First-principles data

We ran DD-RSH-CAM on titanium replacing aluminum in InAlP2 (P-4m2) and found that its r_min(Ti–P), charge state q = +1 is 2.39 angstrom, its displacement of Ti from the lattice site in charge state +1 is 0.00 angstrom, its r_min(Ti–P), charge state q = 0 is 2.46 angstrom, its displacement of Ti from the lattice site in charge state 0 is 0.00 angstrom, its r_min(Ti–P), charge state q = -1 is 2.51 angstrom and its displacement of Ti from the lattice site in charge state -1 is 0.00 angstrom.
We ran DFT-HSE06 on titanium replacing aluminum in Ga3AlP4 (P-43m) (ordered alloy) and found that its r_min(Ti–P), charge state q = -1 is 2.45 angstrom and its displacement of Ti from the lattice site in charge state -1 is 0.01 angstrom.